Calculated properties

Task: estimate the r2SCAN meta-GGA result for EuGa2Te4 (space group Cccm).
Answer: atomic volume 32.9 Å3/atom

Q: What does r2SCAN+U give for Na5Co7F24 (space group P-1)?
A: The atomic volume is 12.6 Å3/atom.

Q: What does r2SCAN+rVV10 give for LuHBr$_2$ (space group R3m, #160)?
A: The theoretical density is 6.68 g/cm³, the E$_{hull}$ (compound itself excluded from the hull) is -33 meV atom⁻¹ and the cohesive energy (E$_{coh}$) is 4.14 eV/atom.

Task: estimate the the learned potential PET-OMATPES, at its own relaxed structure and not DFT's result for ScNi$_2$B$_2$ (space group I4/mmm, #139).
Answer: mean atomic volume of the MLFF-optimized structure 10.14 Å3/atom, MLIP formation energy (MLIP-relaxed structures) -0.599 eV/atom and ΔE$_{MLIP}$ vs. competing phases (all phases MLIP-relaxed) 20 meV atom⁻¹